DFT results

| formula | space group | functional | remark | magnetic moment [μB per atom] |
|---|---|---|---|---|
| BaCo3N2 | P-3m1 | PBEsol | the magnetic order is undecided | 0.00 |
| Co2Hf2Pd13Ti3 | P4/mmm | r²SCAN | the magnetic order is undecided | 0.06 |
| La4Pt3Ru | Pmm2 | r²SCAN | - | 0.00 |
| Cl4FeS4V3 | Cc | r2SCAN+rVV10 | the magnetic order is undecided | 0.08 |
| GdIn3O6 | Ibca | r²SCAN | the magnetic order is undecided | 0.70 |
| B5BaNO7 | Pna21 | r²SCAN | - | 0.00 |
| IrMoO6 | P21/c | r²SCAN | - | 0.00 |
| Al2N4Sn3 | P-3m1 | r2SCAN+rVV10 | - | 0.00 |